First-principles data

According to optB88-vdW, F substituting for O (site 1 of 2) in LaFeAl2O6 in R3 (16.7% F) (remark: not the ground state) has a total magnetization of the cell of 4 μB and a largest atomic spin magnetic moment of 3.568 μB. According to r²SCAN+rVV10, Sc substituting for Mg in MgVI4 in R-3m (1 in 4) has a total magnetization of the cell of 13 μB and a largest atomic spin magnetic moment of 2.825 μB. According to AM05, a W$_{Mg}$ center (3-fold site) in Mg$_3$BN$_3$ in #194 (1/24 substitution) (remark: doubtful: the moment doesn't fit the electron count, so bands are partly filled on this k-mesh) has a total magnetization of the cell of 1 μB and a largest atomic spin magnetic moment of 0.712 μB. At the LDA level, a neutral V$_{Sb}$ center (site 2 of 3) in Ga$_7$P$_4$Sb$_3$ in #8 (supercell size: 42 atoms) (remark: doubtful) shows a total magnetization of the cell of 0.220 μB and a largest atomic spin magnetic moment of 0.041 μB. According to r²SCAN, a H$_{O}$ center (site 2 of 3) in K$_6$Fe$_2$O$_5$ in #8 (1/10 substitution) has a total magnetization of the cell of 1 μB and a largest atomic spin magnetic moment of 3.308 μB. At the r²SCAN+D4 level, O substituting for P (next to 4 In) in In2Ga5P3Sb4 in Cm (1 in 9) (remark: doubtful) shows a total magnetization of the cell of 0.000 μB and a largest atomic spin magnetic moment of 0.000 μB. At the LDA level, a Pt$_{Sc}$ center in wolframite-type ScTaO$_4$ (dopant: Pt, 25%) (remark: doubtful: the moment doesn't fit the electron count, so bands are partly filled on this k-mesh) shows a total magnetization of the cell of 0.781 μB and a largest atomic spin magnetic moment of 0.345 μB. At the sX-LDA level, a Cd$_{Ga}$ center (site 2 of 4) in In$_2$Ga$_4$P$_5$As in #156 (1/16 substitution) (remark: doubtful) shows a total magnetization of the cell of 0.000 μB and a largest atomic spin magnetic moment of 0.000 μB.